a-InGaO (In:Ga = 3:1), In atom (bonded to 7 O; 3.88 Å from the defect) at interstitial H (charge -1; as H on metal; nearest metals Ga at 1.6 Å, Ga at 2.9 Å, In at 2.9 Å, In at 3.0 Å and Ga at 3.2 Å); LAK on r2SCAN geometries (remark: such values missed their lab check, which had only other elements; a learned potential made the glass; usually not the lowest form at this charge); quadrupole coupling C_Q of ¹¹⁵In 195 MHz
a-In–Ga–Zn–O with cation ratio In:Ga:Zn = 2:3:1, In atom (bonded to 6 O; 2.82 Å from the defect) at an O vacancy holding two H (charge +2; as one H on metal and a hydroxyl; the missing O was bonded to 2 In and 1 Ga; nearest metals Ga at 1.8 Å, In at 2.1 Å, In at 2.5 Å, Ga at 2.9 Å and Zn at 3.1 Å); r2SCAN meta-GGA (remark: such values missed their lab check, which had only other elements; a learned potential made the glass); quadrupole coupling C_Q of ¹¹⁵In 213 MHz; field-gradient asymmetry η 0.89
a-In–Ga–Zn–O with cation ratio In:Ga:Zn = 5:1:3, In atom (bonded to 6 O; 3.77 Å from the defect) at an O vacancy (charge +2; the missing O was bonded to 2 In and 1 Ga; nearest metals In at 1.4 Å, In at 2.5 Å, Zn at 2.9 Å, Ga at 3.0 Å and Zn at 3.3 Å); LAK on r2SCAN geometries (remark: such values missed their lab check, which had only other elements; a learned potential made the glass; includes a lasting rearrangement of the glass); quadrupole coupling C_Q of ¹¹⁵In -333 MHz
a-InZnO (In:Zn = 5:1), In atom (bonded to 5 O at 2.07 to 2.22 Å) (the higher in coupling of 2 such), quenched sample no. 7, free of defects; r2SCAN with semicore states (remark: such values missed their lab check, which had only other elements; a learned potential made the glass); quadrupole coupling C_Q of ¹¹⁵In 406 MHz
a-InZnO (In:Zn = 2:1), In atom (neighbours O at 2.06, 2.12, 2.16, 2.29 and 2.38 Å; H at 1.87 Å; nearest metal In at 3.23 Å; 1.87 Å from the defect) at an O vacancy holding one H (charge +1; as H on metal; the missing O was bonded to 4 In; nearest metals In at 1.9 Å, In at 2.1 Å, In at 2.4 Å, In at 2.6 Å and In at 3.3 Å); LAK on r2SCAN geometries (remark: such values missed their lab check, which had only other elements; a learned potential made the glass); quadrupole coupling C_Q of ¹¹⁵In -217 MHz; field-gradient asymmetry η 0.41
a-In–Ga–Zn–O with cation ratio In:Ga:Zn = 2:1:3, In atom (bonded to 5 O and 1 H; to 6 O without the defect; 2.27 Å from the defect) at an O vacancy holding one H (charge -1; as H on metal; the missing O was bonded to 3 In and 1 Zn; nearest metals In at 2.0 Å, Zn at 2.4 Å, In at 2.4 Å, In at 2.5 Å and Zn at 2.9 Å); LAK on r2SCAN geometries (remark: such values missed their lab check, which had only other elements; a learned potential made the glass; metals trap two of the electrons, and in HSE06 such forms are almost never as stable as charge +1; includes a lasting rearrangement of the glass); quadrupole coupling C_Q of ¹¹⁵In -178 MHz
amorphous In-Ga-Zn oxide (In:Ga:Zn = 3:2:1), In atom (bonded to 5 O; to 6 O without the defect; 3.15 Å from the defect) at an O vacancy holding two H (charge +2; as one H on metal and a hydroxyl; the missing O was bonded to 2 In, 1 Ga and 1 Zn; nearest metals Zn at 1.8 Å, Ga at 1.9 Å, In at 2.8 Å, In at 2.8 Å and In at 3.2 Å); LAK on r2SCAN geometries (remark: such values missed their lab check, which had only other elements; a learned potential made the glass); quadrupole coupling C_Q of ¹¹⁵In 327 MHz
amorphous In-Ga-Zn oxide (In:Ga:Zn = 4:1:1), In atom (bonded to 4 O and 1 H; to 5 O without the defect; 2.17 Å from the defect) at an O vacancy holding one H (charge +1; as H on metal; the missing O was bonded to 3 In; nearest metals In at 2.1 Å, In at 2.2 Å, In at 2.2 Å, In at 3.0 Å and In at 3.5 Å); HSE06 on r2SCAN geometries (remark: such values missed their lab check, which had only other elements; a learned potential made the glass); quadrupole coupling C_Q of ¹¹⁵In -248 MHz